* Sn2Mg2BaO7 [No. 139]: r2SCAN meta-GGA rigidity modulus 97.3 GPa, Young's modulus 241 GPa, Poisson's ratio (μ) 0.24, D_calc 6.01 g/cc, modulus of hydrostatic compression 154 GPa, universal anisotropy factor AU 0.03
* Li2C2O4 [No. 14]: r2SCAN meta-GGA rigidity modulus 22.0 GPa, Young's modulus 52.6 GPa, Poisson's ratio (μ) 0.20, D_calc 2.20 g/cc, modulus of hydrostatic compression 15.5 GPa, universal anisotropy factor AU 6.6
* PtLa2SrO6 [No. 14]: r2SCAN meta-GGA rigidity modulus 44.6 GPa, Young's modulus 121 GPa, Poisson's ratio (μ) 0.36, D_calc 7.45 g/cc, modulus of hydrostatic compression 138 GPa, universal anisotropy factor AU 1.1
* C12H10BrCuN6 [No. 2]: r²SCAN+rVV10 rigidity modulus 7.5 GPa, Young's modulus 19.7 GPa, Poisson's ratio (μ) 0.32, D_calc 2.06 g/cc, modulus of hydrostatic compression 13.0 GPa, universal anisotropy factor AU 7.9
* Y2Rh4AlGe3 [P-4m2]: r2SCAN meta-GGA rigidity modulus 34.1 GPa, Young's modulus 95.2 GPa, Poisson's ratio (μ) 0.39, D_calc 7.93 g/cc, modulus of hydrostatic compression 151 GPa, universal anisotropy factor AU 1.0
* FeMnO4 [No. 13]: r²SCAN+U rigidity modulus 94.5 GPa, Young's modulus 246 GPa, Poisson's ratio (μ) 0.30, D_calc 5.08 g/cc, modulus of hydrostatic compression 202 GPa, universal anisotropy factor AU 0.38
* SnSbAs [No. 44]: r²SCAN+rVV10 rigidity modulus 27.2 GPa, Young's modulus 70.2 GPa, Poisson's ratio (μ) 0.29, D_calc 6.63 g/cc, modulus of hydrostatic compression 52.8 GPa, universal anisotropy factor AU 3.5
* Ru4ZrSc3 [No. 166]: r2SCAN meta-GGA rigidity modulus 69.7 GPa, Young's modulus 183 GPa, Poisson's ratio (μ) 0.31, D_calc 7.93 g/cc, modulus of hydrostatic compression 163 GPa, universal anisotropy factor AU 0.50
* ScLa3O [No. 221]: r²SCAN+rVV10 rigidity modulus 31.7 GPa, Young's modulus 80.7 GPa, Poisson's ratio (μ) 0.27, D_calc 5.97 g/cc, modulus of hydrostatic compression 59.5 GPa, universal anisotropy factor AU 0.11
* GaPd6Hf [No. 123]: r2SCAN meta-GGA rigidity modulus 68.6 GPa, Young's modulus 183 GPa, Poisson's ratio (μ) 0.33, D_calc 12.1 g/cc, modulus of hydrostatic compression 183 GPa, universal anisotropy factor AU 0.81
* SrP3 [No. 12]: r2SCAN meta-GGA rigidity modulus 29.6 GPa, Young's modulus 74.4 GPa, Poisson's ratio (μ) 0.26, D_calc 3.34 g/cc, modulus of hydrostatic compression 50.5 GPa, universal anisotropy factor AU 0.89
* Ti11LaO20 [No. 2]: r²SCAN+U rigidity modulus 74.3 GPa, Young's modulus 192 GPa, Poisson's ratio (μ) 0.29, D_calc 4.60 g/cc, modulus of hydrostatic compression 151 GPa, universal anisotropy factor AU 0.41
* Co8Pt3 [C2/m]: r2SCAN meta-GGA rigidity modulus 85.6 GPa, Young's modulus 227 GPa, Poisson's ratio (μ) 0.33, D_calc 13.1 g/cc, modulus of hydrostatic compression 218 GPa, universal anisotropy factor AU 1.6
* Ga3Ca4Ge [No. 25]: r2SCAN meta-GGA rigidity modulus 29.6 GPa, Young's modulus 72.4 GPa, Poisson's ratio (μ) 0.22, D_calc 3.55 g/cc, modulus of hydrostatic compression 42.8 GPa, universal anisotropy factor AU 0.35
* SnGaPt4 [No. 123]: r2SCAN meta-GGA rigidity modulus 38.8 GPa, Young's modulus 108 GPa, Poisson's ratio (μ) 0.40, D_calc 14.9 g/cc, modulus of hydrostatic compression 175 GPa, universal anisotropy factor AU 3.4
* NiSe [No. 166]: r²SCAN+rVV10 rigidity modulus 21.8 GPa, Young's modulus 56.6 GPa, Poisson's ratio (μ) 0.30, D_calc 6.45 g/cc, modulus of hydrostatic compression 44.6 GPa, universal anisotropy factor AU 0.78; vs expt.: NiSe (mäkinenite, R3m): density = 7.23 g/cm³
* V3WRu2 [P4/mmm]: r2SCAN meta-GGA rigidity modulus 113 GPa, Young's modulus 298 GPa, Poisson's ratio (μ) 0.31, D_calc 10.9 g/cc, modulus of hydrostatic compression 262 GPa, universal anisotropy factor AU 0.07
* AgPd2Fe [No. 166]: r2SCAN meta-GGA rigidity modulus 48.9 GPa, Young's modulus 132 GPa, Poisson's ratio (μ) 0.35, D_calc 10.5 g/cc, modulus of hydrostatic compression 151 GPa, universal anisotropy factor AU 1.4
* Ca2La2In2N [I41/amd]: r2SCAN meta-GGA rigidity modulus 35.1 GPa, Young's modulus 86.5 GPa, Poisson's ratio (μ) 0.23, D_calc 5.43 g/cc, modulus of hydrostatic compression 53.6 GPa, universal anisotropy factor AU 0.13
* AgPd5La2 [No. 139]: r2SCAN meta-GGA rigidity modulus 45.5 GPa, Young's modulus 120 GPa, Poisson's ratio (μ) 0.32, D_calc 10 g/cc, modulus of hydrostatic compression 111 GPa, universal anisotropy factor AU 0.01
* CrRu4Al3 [I4/mmm]: r2SCAN meta-GGA rigidity modulus 123 GPa, Young's modulus 316 GPa, Poisson's ratio (μ) 0.28, D_calc 8.52 g/cc, modulus of hydrostatic compression 242 GPa, universal anisotropy factor AU 0.00
* In2Ca2S5 [No. 164]: r²SCAN+rVV10 rigidity modulus 17.4 GPa, Young's modulus 46.0 GPa, Poisson's ratio (μ) 0.32, D_calc 3.48 g/cc, modulus of hydrostatic compression 41.3 GPa, universal anisotropy factor AU 0.75
* Al2VNb [No. 123]: r2SCAN meta-GGA rigidity modulus 65.1 GPa, Young's modulus 170 GPa, Poisson's ratio (μ) 0.30, D_calc 5.27 g/cc, modulus of hydrostatic compression 143 GPa, universal anisotropy factor AU 8.6
* Cu13Ge2 [No. 2]: r2SCAN meta-GGA rigidity modulus 45.6 GPa, Young's modulus 124 GPa, Poisson's ratio (μ) 0.36, D_calc 8.99 g/cc, modulus of hydrostatic compression 150 GPa, universal anisotropy factor AU 2.0
* Al2NbTi [No. 123]: r2SCAN meta-GGA rigidity modulus 71.7 GPa, Young's modulus 184 GPa, Poisson's ratio (μ) 0.28, D_calc 4.97 g/cc, modulus of hydrostatic compression 138 GPa, universal anisotropy factor AU 2.8
* Cr6YSi6 [No. 38]: r2SCAN meta-GGA rigidity modulus 109 GPa, Young's modulus 232 GPa, Poisson's ratio (μ) 0.06, D_calc 5.15 g/cc, modulus of hydrostatic compression 83.6 GPa, universal anisotropy factor AU 0.36
* ReCsOF6 [No. 14]: r2SCAN meta-GGA rigidity modulus 7.1 GPa, Young's modulus 18.4 GPa, Poisson's ratio (μ) 0.30, D_calc 4.86 g/cc, modulus of hydrostatic compression 14.6 GPa, universal anisotropy factor AU 0.40
* CuLa2P2O [No. 12]: r2SCAN meta-GGA rigidity modulus 43.0 GPa, Young's modulus 112 GPa, Poisson's ratio (μ) 0.30, D_calc 5.75 g/cc, modulus of hydrostatic compression 89.9 GPa, universal anisotropy factor AU 0.99
* HfZnGe2 [P4/nmm]: r2SCAN meta-GGA rigidity modulus 69.2 GPa, Young's modulus 173 GPa, Poisson's ratio (μ) 0.25, D_calc 9.56 g/cc, modulus of hydrostatic compression 113 GPa, universal anisotropy factor AU 0.31
* Sc2CSe [No. 194]: r2SCAN meta-GGA rigidity modulus 88.8 GPa, Young's modulus 215 GPa, Poisson's ratio (μ) 0.21, D_calc 4.59 g/cc, modulus of hydrostatic compression 123 GPa, universal anisotropy factor AU 0.01
* PtSc2Si3 [No. 69]: r2SCAN meta-GGA rigidity modulus 65.0 GPa, Young's modulus 166 GPa, Poisson's ratio (μ) 0.27, D_calc 5.89 g/cc, modulus of hydrostatic compression 111 GPa, universal anisotropy factor AU 0.67
* Sc3Mg12Ag [P4/mmm]: r2SCAN meta-GGA rigidity modulus 23.6 GPa, Young's modulus 60.4 GPa, Poisson's ratio (μ) 0.28, D_calc 2.50 g/cc, modulus of hydrostatic compression 46.4 GPa, universal anisotropy factor AU 3.7